DFT results

orthorhombic GeSnSiN4 (I2_12_12_1, no. 24) by DFT (LDA) (remark: doubtful: the cell and its end members may not have kept one structure) => mixing enthalpy with respect to I-42d GeSi2N4 and I-42d GeSn2N4 13.31 meV per atom